First-principles data

DFT-r2SCAN run on diffusion of the N vacancy along the Σ11 (113)[1-10] symmetric tilt grain boundary in rock-salt TiN (remark: not checked against measurements) finished: energy of the defect at the boundary minus that of the same defect in bulk TiN = 0.10 eV